With PBEsol on rescaled r2SCAN geometries, we obtain for a free-standing 1.07 nm thick (001) film of TiSi2 (space group Fddd) (with a the shortest axis and c the longest, 5 atomic layers, with 5.1 O atoms/nm² adsorbed in an ordered layer on the top face, 300 K, current along [1-10]) (remark: not checked against measurements; for the clean film: functionals differ widely on its moments) a ratio to the clean film's ballistic conductance (along the same crystal direction) of 1.11.

Calculations on the Cu_Si defect in c-Si (charge state -1) with HSE06 (partly with r2SCAN force constants) + T-matrix (remark: not checked against measurements; rough, as its electronic state depends on the k-points; the force constants are rough) yield a resonant phonon-scattering frequency of 2.2 THz.

Calculations on the Cu_i defect in α-quartz SiO2 (space group P3221) (q = +2, S = 1/2, approximately C1 symmetry) with HSE yield a net spin on all the Cu atoms of 0.78 electrons, a net spin on all the O atoms of 0.22 electrons and a net spin on all the Si atoms of 0.00 electrons.

With LAK on r2SCAN geometries, we obtain for a Ga atom (neighbours O at 1.83, 1.86 and 1.89 Å; H at 1.54 Å; nearest metal Ga at 3.06 Å; 1.54 Å from the defect) at interstitial H (charge -1; as H on metal; nearest metals Ga at 1.5 Å and In at 3.3 Å) in amorphous InGaZnO4 of low density (4.75 g/cm³) (remark: such values missed their lab check; a learned potential made the glass; usually not the lowest form at this charge) a quadrupole coupling C_Q of ⁷¹Ga of -29.3 MHz and a field-gradient asymmetry η of 0.58.

With ωB97X-D3(BJ), we obtain for the product complex of the gas-phase reaction Si(CH3)3(OCH3) + Si(NH2)4 → Si(CH3)3(NHSi(NH2)3) + CH3OH (singlet; second reactant: a molecular model of an amino group; surface modeled: silicon nitride) a H-O distance (bond that the reaction forms) of 0.98 Å and a H-O Mayer bond order (bond that the reaction forms) of 0.94.

With r2SCAN+rVV10, we obtain for an O atom (in O2Ru; bonded to Ru) of reacted RuO4 (split into O2Ru (on Ru) and 2 × O (on Ru)) on clean Ru(0001) surface (surface coverage 0.99 nm⁻²) (remark: other products may be lower) a bond length O-Ru of 1.67 Å and a height above the adsorbate-free surface's top heavy atom of 3.3 Å.

With HSE, we obtain for C on O's site in MgO (space group Fm-3m) (charge +3, spin 1/2, about Cs symmetry, nucleus: Mg with 5 O at 1.88 to 2.32 Å and 1 C at 1.97 Å, 1.97 Å from the atom with the most spin) (remark: this charge is never the stable one; the isotropic part lacks core polarization) an isotropic ²⁵Mg hyperfine coupling a of -28.1 MHz and an axial ²⁵Mg hyperfine coupling b (A∥ = a + 2b) of -3.37 MHz.

With harmonic transition-state theory on rev-vdW-DF2, we obtain for the elementary step HCOOH* → HCO* + OH* on Mo(110) at an O precoverage of 10.7 nm⁻² (supercell area of 1.12 nm²) (remark: this method missed its lab check on clean surfaces' barriers; the layer has a lower arrangement that the search missed; the barrier may be far too high, as the path may not begin at the reactant's lowest pose; counts from the reactant's rearranged layer; the top may be too high, as its layer is in a higher form than the reactant's; any barrier to entering the layer is left out) a log10 of the reaction probability per collision from the gas (300 °C, if the layer doesn't block it) of -2.4.

With PBE0-D3(BJ)//ωB97X-D3(BJ), we obtain for the gas-phase dissociation SiCl(NHMe) → SiCl + NHMe (remark: not checked against measurements) a bond dissociation energy at 0 K of 4.15 eV.

With r2SCAN-D4//ωB97X-D3(BJ), we obtain for the gas-phase dissociative ionization e⁻ + TaH2Cl → TaH2⁺ + Cl + 2 e⁻ (remark: not checked against measurements) a thermochemical threshold energy at 0 K of 12.75 eV.

Calculations on (benzene)(1,3-cyclohexadiene)ruthenium adsorbed on Si0.5Ge0.5(100)-(2×1), with one H on each dimer atom (coverage 0.82 × 10¹⁴ cm⁻², molecular state) with r2SCAN+rVV10 (remark: one random arrangement of the alloy; at best metastable, as a reacted form is lower in r2SCAN+rVV10) yield a shortest nonbonded distance from adsorbate Ru to surface H of 3.21 Å, a largest change in Ru-C bond length on adsorption of 0.039 Å and a largest change in C-C bond length on adsorption of -0.015 Å.

With r2SCAN-D4//ωB97X-D3(BJ), we obtain for the gas-phase ion-pair formation e⁻ + WCp(CO) → WCp⁻ + CO⁺ + e⁻ (remark: not checked against measurements; a ground state's spin is unsure) a thermochemical threshold energy at 0 K of 15.75 eV.

With r²SCAN, we obtain for Cu (space group Fm-3m) (under a constant hydrostatic pressure of 8 GPa, in tension along [100], other stresses relaxed, stress and strain counted from the hydrostatic state) (remark: past the first instability in r2SCAN) a strain enthalpy (at 10% tensile strain) of 38.2 meV/atom, a strain enthalpy (at 12.5% tensile strain) of 60.6 meV/atom, a strain enthalpy (at 15% tensile strain) of 88.1 meV/atom, a strain enthalpy (at 17.5% tensile strain) of 120.6 meV/atom, a strain enthalpy (at 20% tensile strain) of 157.5 meV/atom and a strain enthalpy (at 22.5% tensile strain) of 198.4 meV/atom.

Calculations on zinc blende AlN with Er on 4.17% of the cation sites (stress-free, one quasi-random Al46Er2N48 cell) with r2SCAN+rVV10 (remark: not checked against measurements) yield a lattice constant a of 4.400 Å.

With ωB97X-D3(BJ), we obtain for gaseous NiF(dmamp)⁻ (doublet, anion of: (1-dimethylamino-2-methyl-2-propoxo)fluoronickel) a zero-point energy of 5.466 eV.

Calculations on V_O near the a-SiO2/a-InGaZnO4 interface (3.1 Å deep in a-InGaZnO4, measured from interface 2) with HISS (remark: one site in one model; a metastable level in HSE06; the glass itself may hold the carrier; a lower structure may be missing; the same calculation in HSE06 missed its lab check) yield a transition level above valence band of amorphous InGaZnO4 (+2/+1) of 3.05 eV.

Calculations on gaseous Ru(allyl)I⁺ (doublet, cation of: (allyl)iodoruthenium) with B2GP-PLYP-D3(BJ)//ωB97X-D3(BJ) (remark: a ground state's spin is unsure) yield an electronic energy of the quartet relative to the doublet of 0.17 eV.

With PBEsol ΔSCF on r2SCAN+rVV10 geometries, we obtain for a Cl atom (in Cl5Si2; bonded to Si; one of 5 alike) of reacted Si2Cl6 (split into Cl5Si2 (on Co) and Cl (on Co and Si)) on bare CoSi2(111), ending in a Si-Co-Si trilayer (coverage 0.91 per nm²) (remark: not checked against measurements; other products may be lower; a charge-transfer final state, so the main line may lie higher) a core-level Cl 2p3/2 binding-energy shift (relative to Cl bonded to Si in gaseous Si2Cl6, after adding the adsorbate-free surface's work function) of -2.10 eV.

With HSE06 on r2SCAN geometries, we obtain for an O atom (bonded to 4 Zn; 3.26 Å from the defect) at interstitial H (charge -1; as a hydroxyl; nearest metals Zn at 2.4 Å, Zn at 2.4 Å, Zn at 2.6 Å, Zn at 2.6 Å and Zn at 3.3 Å) in gallium zinc oxide (amorphous, 1 Ga per 5 Zn) (remark: such values missed their lab check; a learned potential made the glass; it may ionize in a larger cell; metals trap two of the electrons, and in HSE06 such forms are almost never as stable as charge +1; includes a lasting rearrangement of the glass) a quadrupole coupling C_Q of ¹⁷O of 1.80 MHz.

With r2SCAN + spin-orbit coupling + Boltzmann transport with a constant mean free path, we obtain for hexagonal TiRuP (space group P-62m) (DFT-r2SCAN optimised crystal structure) (remark: the same calculation in r2SCAN missed its lab check; a component's sign depends on the scattering that is assumed; so anisotropic that a polycrystal's value can lie far from the mean) an ordinary weak-field Hall coefficient at 295 K (negative if electron-like) (field along a) of -0.137 ×10⁻¹⁰ m³/C, an ordinary weak-field Hall coefficient at 295 K (negative if electron-like) (field along c) of 12.8 ×10⁻¹⁰ m³/C and an ordinary weak-field Hall coefficient at 295 K (negative if electron-like) (averaged over directions) of 4.17 ×10⁻¹⁰ m³/C.

Calculations on an O atom (bonded to 3 In and 1 Zn; 3.37 Å from the defect) at an O vacancy holding one H (charge +1; as H on metal; the missing O was bonded to 1 In, 1 Ga and 2 Zn; nearest metals Ga at 1.7 Å, Zn at 2.1 Å, In at 2.5 Å, Zn at 2.8 Å and Zn at 3.5 Å) in amorphous multicomponent oxide with In, Ga and Zn cations in a mole ratio of 4:2:3 with HSE06 on r2SCAN geometries (remark: such values missed their lab check; a learned potential made the glass) yield a quadrupole coupling C_Q of ¹⁷O of 2.54 MHz.

Calculations on tetrakis(dimethylamido)hafnium adsorbed on a full inhibitor layer of bis(dimethylamino)dimethylsilane (bound by SiMe2(NMe2)2 → SiC4H12N* + C2H6N*; 1.3 per nm²), less one molecule per cell, on bare W(110) (1.48 nm² cell, gas at 10 Pa) with transition-state theory on r2SCAN+rVV10 (remark: not checked against measurements; with estimated vibrations) yield a log10 of the equilibrium fractional coverage by the intact molecule, ignoring reactions (250 °C) of 0.0.

Calculations on the Ga_Al defect in corundum (Al2O3) (neutral defect, directionally averaged) with PBEsol (partly with r2SCAN force constants) + T-matrix and Boltzmann transport (remark: the same calculation in r2SCAN missed its lab check) yield a threshold defect concentration (lowering the lattice thermal conductivity at 300 K by 10%) of 6.1e+19 cm⁻³.

With CCSD(T)//ωB97X-D3(BJ), we obtain for the gas-phase dissociative ionization e⁻ + SiF2(OiPr) → SiF(OiPr)⁺ + F + 2 e⁻ (remark: not checked against measurements) a thermochemical threshold energy at 0 K of 13.76 eV.